Calculated properties

Formula & Case & Method & Remark & Result \\
\hline
product complex of the gas-phase protolysis Mo(CH2CHCH2)Cp(CO)2 + H2O2 → Mo(OOH)Cp(CO)2 + CH3CHCH2 & in the singlet electronic state & ωB97X-D3(BJ) & - & S − S(separated reactants) at 298 K and 1 bar -161.0 J/(mol K); Hirshfeld charge of the first reactant fragment 0.27 e \\
the reactant complex of the gas-phase reaction Ru(C2H5)Cp(CO)2 + Si(CH3)(OSiH3)3 → Ru(CH3)Cp(CO)2 + Si(OSiH3)3(CH2CH3) & singlet; second reactant: a molecular model of a methyl; surface modeled: a low-k organosilicate & ωB97X-D3(BJ) & - & S − S(separated reactants) at 298 K and 1 bar -179.5 J/(mol K); Hirshfeld charge of the first reactant fragment 0.03 e \\
reactant complex of the gas-phase abstraction Ru(C6H6)(chd) + O → Ru(cyclo[CH2CHCHCHCHCH])(C6H6) + OH & triplet; chd: 1,3-cyclohexadiene & ωB97X-D3(BJ) (ωB97X-V for some structures) & - & S − S(separated reactants) at 298 K and 1 bar -92.0 J/(mol K) \\
Zn(C₂H₅)₂···Cl pre-reaction complex for gas-phase abstraction leading to Zn(CH₃CH)(C₂H₅) + HCl & spin-1/2 state & ωB97X-D3(BJ) & - & S − S(separated reactants) at 298 K and 1 bar -101.6 J/(mol K); r_Zn–Cl (extra reactant–reactant bond) 2.14 Å; Zn-Cl MBO (additional reactant–reactant bond) 0.98; Hirshfeld charge of the first reactant fragment 0.35 e; sum of atomic spin populations over the first reactant 0.97 \\
product complex for the gas-phase ligand-exchange reaction TiF₄ + In(CH₃)₃ → Ti(CH₃)F₃ + In(CH₃)₂F & in the singlet electronic state & ωB97X-D3(BJ) & - & S − S(separated reactants) at 298 K and 1 bar -156.3 J/(mol K); r_F–In (extra reactant–reactant bond) 2.21 Å; F-In MBO (additional reactant–reactant bond) 0.25; Hirshfeld charge of the first reactant fragment -0.36 e \\
product complex of the gas-phase protolysis Ru(acac)2(CO)2 + HI → Ru(acac)I(CO)2 + Hacac & singlet; Hacac: acetylacetone (enol), acac: acetylacetonate & ωB97X-D3(BJ) & - & S − S(separated reactants) at 298 K and 1 bar -139.5 J/(mol K); Hirshfeld charge of the first reactant fragment 0.17 e \\
intermediate in the gas-phase ligand-exchange reaction Rh(CH₂CHCH₂)₃ + TiCl₄ → Rh(CH₂CHCH₂)₂Cl + Ti(CH₂CHCH₂)Cl₃ & spin multiplicity 1, containing both the breaking and the forming bonds & ωB97X-D3(BJ) & - & S − S(separated reactants) at 298 K and 1 bar -177.5 J/(mol K); Hirshfeld charge of the first reactant fragment 0.37 e \\
pre-reaction complex of the gas-phase oxidative addition RhCl₃ + H₂O → RhH(OH)Cl₃ & in the singlet electronic state & ωB97X-D3(BJ) & a ground state's spin is unsure & S − S(separated reactants) at 298 K and 1 bar -144.3 J/(mol K) \\